DFT-r2SCAN gives Nb5WMo6 (#71) a plasma frequency of 7.55 eV, a Fermi velocity v_F (rms) of 8.37 ×10⁵ m/s, a resistivity–mean free path product (ρλ) of 7.50 ×10⁻¹⁶ Ω m², a lowest free-carrier plasma energy of 7.13 eV, a ħω_p (max) of 7.97 eV and a ρλ product along the best axis of 6.85 ×10⁻¹⁶ Ω m².

DFT-r2SCAN gives NbNi5 (#216) a plasma frequency of 3.12 eV, a Fermi velocity v_F (rms) of 2.69 ×10⁵ m/s, a resistivity–mean free path product (ρλ) of 14.8 ×10⁻¹⁶ Ω m² and a current spin polarisation P of -37 %.

DFT-r2SCAN predicts that ScHf2Pt3 (#59) has a plasma frequency of 4.37 eV, a Fermi velocity v_F (rms) of 5.10 ×10⁵ m/s, a resistivity–mean free path product (ρλ) of 14.2 ×10⁻¹⁶ Ω m², a lowest free-carrier plasma energy of 3.43 eV, a ħω_p (max) of 5.30 eV and a ρλ product along the best axis of 9.52 ×10⁻¹⁶ Ω m².

DFT-r2SCAN gives CaY2Cu4Ga2 (#12) a plasma frequency of 3.58 eV, a Fermi velocity v_F (rms) of 4.23 ×10⁵ m/s, a resistivity–mean free path product (ρλ) of 17.6 ×10⁻¹⁶ Ω m², a lowest free-carrier plasma energy of 2.61 eV, a ħω_p (max) of 4.35 eV and a ρλ product along the best axis of 12.9 ×10⁻¹⁶ Ω m².